Calculations on a Si dangling bond (backed by two N and one O) with P in place of the Si near the interface of SiO2 on Si3N4 (0.7 Å into the a-Si3N4 from interface 2) with HSE06 (remark: one site in one model; this method missed its lab check) yield a 0/-1 CTL referenced to the VBM of amorphous Si3N4 of 2.70 eV.